(111) CaMgNdO6Ta surface (Pc, #7) by r²SCAN -> surface formation energy 1.50 J/m2
(110) MnRaS2 surface (Cmcm, #63), nonmagnetic calculation by r2SCAN+rVV10 -> surface formation energy 0.86 J/m2